Computed values

## Mo3Si [Pm-3n], dissolved Rh, rich limits set by the pure elements or spontaneous vacancies, ignoring other compounds
RPBE on r²SCAN geometries results
remark: the same calculation in r2SCAN missed its lab check; this route is in doubt
activation energy for Mo-vacancy-mediated diffusion at equilibrium under Mo-rich conditions, referenced to the most stable site: 4.69 eV
equilibrium activation energy for diffusion by the Mo vacancy mechanism, relative to its most stable site (Si-rich limit): 3.61 eV

## hydroxylated wurtzite ZnO(0001) surface with 5.6 OH per nm² in bridge sites, C atom (in C2H5; bonded to 2 H and C, and to Zn of the surface) of reacted AlEt3 (split into C4H10Al (on O) and C2H5 (on Zn)), coverage 0.92 per nm²
r²SCAN ΔSCF on r²SCAN+rVV10 geometries results
remark: its lab check passed, but had no case like this; the slab has an unscreened polarization field; the slab's own field lowers the top's lines by roughly 0.2 eV against the substrate's; other products may be lower
C 1s core ionization energy (relative to the vacuum level of the surface with no adsorbate, calibrated using one experimental peak): 286.49 eV

## wurtzite GaN [#186], nitrogen–tin defect pair (Nᵢ–Sn_Ga), in its lowest form at each charge
r2SCAN results
remark: not checked against measurements
lowest principal elastic dipole moment at charge 0 (positive sign: defect expands the lattice): 13.5 eV
P2 (q = 0), elastic dipole tensor eigenvalue with P1 ≤ P2 ≤ P3 (positive for expansion): 22.8 eV
largest principal value of the elastic dipole tensor in charge state 0 (positive for lattice expansion): 23.9 eV

## CH₃F adsorbed on the Al-terminated Ni₂Al₃(101̄1) surface
rev-vdW-DF2 results
remark: this method missed its lab check on binding energies
ΔG_ads (harmonic approximation, 200 °C, 10 Pa): 0.68 eV
ΔG_ads (harmonic approximation, 300 °C, 10 Pa): 0.88 eV
ΔG_ads (harmonic approximation, 400 °C, 10 Pa): 1.08 eV

## cubic AlAs, hydrogen–carbon defect pair (Hᵢ–C_As), charge 0, atom: C with 1 H at 1.13 Å and 3 Al at 2.02 Å, part of the defect
HSE06 ΔSCF on r²SCAN geometries results
remark: such values missed their lab check; one k-point can split like atoms by about 0.3 eV
C 1s binding energy minus that of carbon substituting for arsenic in charge state -1: 0.67 eV

## monoclinic ZrO₂ [#14], tantalum–gallium defect pair (Ta_Zr–Ga_Zr), charge -1, spin 1/2, about C1 symmetry, nucleus: Zr with 7 O at 2.06 to 2.33 Å, 3.27 Å from the atom with the most spin
DD-PBE0 on HSE06 geometries results
integrated spin magnetization in the atom's Voronoi volume: 0.062 electrons

## N at the O site near the GaN(0001) interface with Al₂SiO₅ on top, 0.8 Å into the amorphous Al2SiO5 from interface 1, the Ga face, (0001), of GaN against Al2SiO5, at a site bonded to 2 Al + 1 Ga, Fermi level at the VBM of GaN, against N2 molecules and O2 molecules
HSE06 results
remark: one site in one model; not checked against measurements
defect formation energy in charge state 0: 4.97 eV
defect formation energy in charge state -1: 7.12 eV

## Ta2C [P-3m1], Zn migration by the vacancy mechanism, on Ta's site, paired with a vacancy of Ta
PBEsol on r²SCAN geometries results
remark: not checked against measurements
solute–vacancy binding energy (positive = attractive): 0.87 eV

## SiH₃-SiH₃ + F⁻ in water, Si-Si bond cleavage (cluster model of silicon), 2 further explicit waters, etchant at 1 mol/L, associative path
LC-ωPBE-D3(BJ)/SMD//B3LYP-D4 results
remark: this method missed its lab check; no saddle was found, so a constrained structure stands in for it; in ωB97M-V/SMD it lies below a neighboring minimum, so is no barrier from that side
ΔG(TS2, Si–Si cleavage) vs. separated reactants at 25 °C: 89.2 kJ mol⁻¹

## zinc-blende InP [F-43m], P on In's site, charge +1, Td symmetry, local vibrational mode: the 2nd highest of 4, mostly of atoms other than the defect's P, 3-fold degenerate, in a phonon gap
HSE06 at r²SCAN's lattice results
remark: its lab check passed, but had no case like this; the structure changed as it relaxed; the cell may be too small
harmonic frequency calculated in the 64-atom host supercell with one k-point: 280 cm^-1

## oxygen vacancy with incorporated sulfur near the interface between amorphous HfO₂ and the amorphous InGa₃Zn₂O₈ beneath it, 0.7 Å into the amorphous InGa3Zn2O8 from interface 1
HSE06 results
remark: one site in one model
total spin magnetization in charge state +6: 0.00 μ_B
shortest interatomic distance from the S atom to a bonded neighbour, O, charge state +6: 1.480 Å
partial charge of the sulfur atom from intrinsic atomic orbitals, charge state +6: 1.71 e

## Hf1 O4 Si1 [#141], vacancy–titanium defect pair (V_Si–Ti_Hf), charge -3, spin 1/2, about Cs symmetry, nucleus: Hf with 8 O at 1.97 to 2.40 Å, 2.12 Å from the atom with the most spin
PBEsol on HSE06 geometries results
remark: the isotropic part lacks core polarization
¹⁷⁷Hf Fermi contact hyperfine interaction: -1.37 MHz
¹⁷⁷Hf dipolar HFC A_dip (A∥ = A_iso + 2A_dip): 1.54 MHz

## hydrogen interstitial (H_i) in amorphous Ga-Zn oxide with Ga:Zn = 2:1, 168-atom sample no. 7
HISS results
remark: a learned potential made the glass; the activation energy is too high, to judge by measurements
long-range migration enthalpy Em from the ground-state site, q = +1: 1.24 eV

## rutile GeO2 [P42/mnm], vanadium (V, which isn't a vacancy) on Ge's site, charge -1, spin 1, about D2h symmetry, nucleus: Ge with 6 O at 1.84 to 1.92 Å, 3.44 Å from the atom with the most spin, mean of 4 alike
DD-PBE0 on HSE06 geometries results
remark: the isotropic part lacks core polarization
a_iso(⁷³Ge): -3.57 MHz
b(⁷³Ge) (hyperfine tensor with A∥ = a + 2b): -0.16 MHz

## reaction O2* → 2 O* on Si/Ti-terminated C54-TiSi2(131) (axes a < b < c)
harmonic transition-state theory on optB88-vdW//rev-vdW-DF2 results
remark: the same calculation in rev-vdW-DF2 missed its lab check on barriers; it probably has a faster way to split; no saddle, as the path falls straight to the products
log10 k_fwd (s⁻¹) at 200 °C: 13.0
log10 k_fwd (s⁻¹) at 300 °C: 13.1
log10 k_fwd (s⁻¹) at 400 °C: 13.1
log10 of the backward rate constant in site⁻¹ s⁻¹ at 300 °C and unit coverages: -34.9
reactive sticking coefficient at 300 °C (log10): 0.0

## AlI₃(ad) → AlI₂(ad) + I(ad) on Al/Ni-terminated NiAl(110) precovered with 7.5 × 10¹⁴ Cl atoms/cm², 0.94 nm² cell
optB88-vdW//rev-vdW-DF2 results
remark: the same calculation in rev-vdW-DF2 missed its lab check on clean surfaces' barriers; it may split as it lands; the saddle has no imaginary mode on a rigid slab
transition-state energy relative to the adsorbed reactant: 0.45 eV

## O interstitial near the amorphous HfO₂/amorphous Al₂O₃ interface, 1.5 Å into the amorphous Al2O3 from interface 1, bonded to 2 O at charge +2, bonded to 2 Al + 1 Hf at charge -2
HSE06 results
remark: one site in one model; this method missed its lab check
isotropic O-17 hyperfine coupling constant of the atom with the largest spin density, charge state -1: -58.1 MHz

## 5-layer stack of H-MoTe2 in AbA CaC BcB CaC AbA stacking, sites lettered from the bottom, anions in capitals
optB86b-vdW results
remark: not checked against measurements
valence band edge referenced to the upper vacuum level: -5.022 eV
EC − E_vac,top: -4.186 eV

## clean anatase TiO₂(101), C atom (bonded to H and 3 F) of intact adsorbed CHF3, coverage 0.86 per nm²
r²SCAN ΔSCF on r²SCAN+rVV10 geometries results
remark: not checked against measurements
C 1s XPS peak shift on the binding-energy scale (zero at C bonded to H and 3 F in gas-phase CHF₃): -1.28 eV
initial-state C 1s binding-energy shift referenced to C with one H and 3 F neighbors in gas-phase CHF₃: 0.22 eV
carbon 1s shift, final-state (screening) part, relative to C bonded to H and 3 F in gaseous CHF₃: -1.50 eV

## V_O–2H complex near the a-HfO₂/monolayer WS₂ interface, 1.1 Å into the amorphous HfO2 from interface 1
HSE06+D3(BJ) results
remark: one site in one model; a metastable level; this method missed its lab check
(+1/0) charge transition level above the VBM of monolayer WS₂: 1.20 eV

## BCl₃ adsorption on Si(100)-2×1 with a single Br on each atom of every dimer, coverage 0.85 per nm², intact
r²SCAN+rVV10 results
adsorbate charge state from Bader charge analysis (net charge, electron gain negative): -0.01 e
vacuum level shift ΔE_vac due to adsorption: 0.05 eV

## Zn₂SnO₄ (P₄₁₂₂), with 12.5% of Zn replaced by Ge (3.1 × 10^21 cm^-3), periodic array of neutral dopants, site beside 4 O, at the undoped r2SCAN lattice, site symmetry 2, no spin-orbit coupling
LAK on r²SCAN geometries results
remark: not checked against measurements; another form is close in energy, and other methods may prefer it
VBM energy of the doped crystal relative to the pristine VBM, after alignment at the host cores: -0.028 eV
spectral weight retained by the valence band edge: 92 %
germanium character of the valence band edge: 0.2 %

## wurtzite InN [#186], platinum substituting for indium
r2SCAN results
minimum Pt–N interatomic distance in charge state +3: 1.96 Å
platinum displacement from the lattice site in the +3 charge state: 0.03 Å
minimum Pt–N interatomic distance in charge state +2: 2.00 Å
platinum displacement from the lattice site in the +2 charge state: 0.03 Å

## one Cd atom on a free-standing octahedral (1T) HfS₂ monolayer missing one S atom from its upper face
RPBE on r²SCAN+rVV10 geometries results
remark: the same calculation in r2SCAN+rVV10 missed its lab check
binding strength at the deepest site, measured from the isolated atom (positive if bound): 0.38 eV
transition-state energy for penetration relative to the free atom: 3.48 eV
lowest-energy-site energy with respect to an adatom on the pristine monolayer: -0.55 eV
saddle-point energy for permeation through the sheet, relative to an adatom on the pristine sheet: 3.30 eV